Computed values

Crystal  Symmetry  Case  Method  Remark  Total magnetic moment per atom [Bohr magnetons per atom]  measured
cubic Cr$_3$GaN  Pm$\bar{3}$m, No. 221  on the lattice of Co3GaN  LAK  -  1.25  -
Cs2MnF6  Fm-3m  -  rVV10+U  -  0.33  -
hexagonal MnCoSi  -  on the lattice of MnCoGe  SCAN  -  1.35  -
hexagonal MnSb  -  -  PBE  not the ground state  0.00  saturation moment per atom = 1.75 μB (NiAs type, extrapolated to 0 K)
tetragonal SmOCl  P4/nmm, No. 129  +1.6% biaxial strain in the (110) plane, other dimensions held  PBEsol  -  1.67  -
hexagonal MnS  P6$_3$/mmc, No. 194  at 20 GPa  PBEsol  -  0.00  -
cubic CoCdCr$_4$O$_8$  F$\bar{4}$3m, No. 216  on the lattice of CoZnCr4O8  mBJ  -  1.07  -
trigonal Sr$_5$Ni$_2$V$_3$O$_{14}$  P$\bar{3}$m1, No. 164  -  r2SCAN  -  0.04  -
tetragonal PtCoNiAl  P4mm, No. 99  -  PBEsol  -  0.35  -
trigonal Ni$_2$PBr  P3m1, No. 156  on the lattice of Ni2PCl  PBE  -  0.20  -
FeNiO2  C2/m  +1% uniaxial strain along [010], other dimensions held  PBEsol  -  0.00  -
orthorhombic Sr$_4$HfMn$_3$O$_{12}$  Cmmm, No. 65  -  PBE+U  -  0.17  -
CoPtAgAl  F-43m  on the lattice of RuPtAgAl  PBEsol  -  0.25  -
tetragonal TiVO$_4$  I$\bar{4}$m2, No. 119  -  LAK  -  0.17  -
cubic PbCaFeNbO$_6$  F$\bar{4}$3m, No. 216  -  RPBE  -  0.49  -
rhombohedral BiFeO$_3$  R3c, No. 161  spins alternating (0001) planes  LDA+U  -  0.00  BiFeO3 (perovskite): saturation moment per atom = 0.01 μB (in a saturating field, 5 K, weak ferromagnetism of canted antiferromagnet, epitaxial film, SQUID magnetometry)
IrCo5  Amm2  -2% biaxial strain in the (100) plane  PBE  -  1.36  -
LuNi4P2  P42/mnm  -  PBE  -  0.00  -
cubic CaLaRu$_2$O$_6$  Fm$\bar{3}$m, No. 225  on the lattice of BaLaRu2O6  PBEsol  -  0.33  -
tetragonal MgMn$_3$Te$_4$  P$\bar{4}$m2, No. 115  -  PBEsol  -  0.00  -
cubic PbFe$_2$SnO$_6$  Fm$\bar{3}$m, No. 225  -  PBEsol  -  0.66  -
CrTiCN  Cm  +2.4% uniaxial strain along [010]  LAK  -  0.00  -
L10 IrMn  P4/mmm  +2.4% biaxial strain in the (110) plane, other dimensions held  PBE  -  0.00  -
hexagonal Mn$_2$AlAs$_3$  P$\bar{6}$m2, No. 187  at 6 GPa  PBE  doubtful: the run may have ended in a false, metastable or unconverged electronic or spin state  0.85  -